DFT results

chalcopyrite copper aluminium ditelluride, (100) biaxial strain, ε = -3%; r2SCAN+D3(BJ)-ATM; cell volume per atom 26.3 A^3/atom
CdMgZnTe3 (Cm); GGA-PBEsol; average bond length from Mg to its 4 closest atoms 2.781 angstrom
SnZrCl6 (R-3); SOGGA (remark: doubtful); mh* (harmonic average over directions) 1.433 m₀
NaLi2SbBr6 (R-3); PET-OMat-S (machine-learned potential); elastic stiffness constant C44 4.15 GPa; polycrystalline Poisson's ratio ν (Hill average) 0.277; polycrystalline longitudinal elastic wave velocity vl 2.456 km/s; transverse elastic wave velocity in the polycrystal 1.364 km/s; elastic Debye temperature θD 145.6 K
Au (Fm-3m), +1.5% uniaxial strain along [001]; r²SCAN; ρ0λ within the basal plane 8.546 10⁻¹⁶ Ω m²; ρλ along the c-axis 8.468 10⁻¹⁶ Ω m²
Sr2CdBi2 (Cmc21); r²SCAN (remark: without LO-TO splitting); ω_max(Γ) 144 cm-1
BaAg2SnS2Se2 (C2), +2% biaxial strain in the (001) plane, other dimensions held; PET-OMat-S+D3(BJ) (machine-learned potential) (remark: without LO-TO splitting); ω_max(Γ) 321 cm-1
Sn3Si6C (Imm2); r²SCAN; lowest zone-center optical phonon frequency (negative if imaginary) 58.63 cm-1
Ge9C (R3m), +0.8% uniaxial strain along [0001]; LDA; near-Fermi-level density of states (DOS, window half-width ≈ 0.2 eV) 0.076 states/eV per atom
TiNbMoAl (P4mm); LDA; cell volume per atom 15.6 A^3/atom
MgZr2Ti (P4/mmm); PET-MAD-S 1.6 (machine-learned potential); cell volume per atom 21.7 A^3/atom
chalcopyrite AISe; GGA-PBEsol; lowest zone-center optical phonon frequency (negative if imaginary) 25.93 cm-1
Ta2W2Ti (I4mm); GGA-PBEsol; bulk modulus K 217 GPa
RbVCl6 (R-3); r²SCAN; cell volume per atom 26.4 A^3/atom
Sc2Tl2SSe3 (P3m1); PET-OMAD-S (machine-learned potential); Voigt–Reuss–Hill shear modulus 25.90 GPa; Hill Young's modulus EH 65.96 GPa; elastic stiffness constant C11 79.31 GPa; elastic stiffness constant C12 29.29 GPa; elastic stiffness constant C13 32.16 GPa; elastic stiffness constant C33 92.06 GPa
Cs2GeCl4Br2 (I4/mmm); LDA; Voigt–Reuss–Hill shear modulus 9.65 GPa; Hill Young's modulus EH 24.75 GPa; elastic stiffness constant C11 33.59 GPa; elastic stiffness constant C12 10.17 GPa; elastic stiffness constant C13 14.79 GPa
NaSc2BiO6 (R3); HSE06+BSE; binding energy of the first direct exciton 0.907 eV; EX (lowest bright state) 2.874 eV
TiNi2Si2 (I4/mmm), 10 GPa; GGA-PBEsol; cell volume per atom 12.0 A^3/atom
zinc telluride (P6422), +2.25% strain along [0001], no Poisson relaxation; DD-RSH-CAM; computed bandgap energy 1.34 eV [observed: unstrained ZnTe (cubic, F-43m): band gap = 2.25 eV (300 K)]
YSeO3F (P21/m); GW (G₀W₀@r2SCAN); computed bandgap energy 6.63 eV
CoNi3 (I4/mmm); GAM; cell volume per atom 11.0 A^3/atom
Mg4SSe2Te (Pmm2); MACE-MPA-0+D3(BJ) (machine-learned potential); formation enthalpy -1.19 eV atom⁻¹
LaZnPO (R-3m), constrained to the YZnPO lattice; HSE; computed lowest direct band-gap energy E_dir 2.309 eV [observed: unstrained LaZnPO (P4/nmm): band gap = 1.5 eV (approximate)]
KAg2SbCl6 (R-3); optB86b-vdW (remark: doubtful: it includes the strain energy of another functional's geometry); formation enthalpy -1.05 eV atom⁻¹
Ba2CoSn (R3m); BEEF-vdW; cell volume per atom 40.7 A^3/atom
In3Zn2Sn (P4/mmm); PET-MAD-S 1.6 (machine-learned potential); lowest zone-center optical phonon frequency (negative if imaginary) -33.49 cm-1
CaGeF6 (R-3); HSE; computed lowest direct band-gap energy E_dir 9.027 eV
dilithium disulfide (P-6m2); LDA; near-Fermi-level density of states (DOS, window half-width ≈ 0.2 eV) 0.099 states/eV per atom; Fermi velocity averaged over the Fermi surface 3.974 10⁵ m/s
HfAgGa (P-6m2); PET-OMAD-S (machine-learned potential); cell volume per atom 17.4 A^3/atom
AlBP2 (Pmn21); revTPSS; cell volume per atom 15.7 A^3/atom
TaAl5 (Cm); HSE; computed bandgap energy 0.00 eV
beta-cristobalite silicon(IV) oxide (I-42d), (001) biaxial strain, ε = -0.8%; BEEF-vdW; strain energy 0.513 meV atom⁻¹; mean in-plane normal stress in the tension-positive convention -0.330 GPa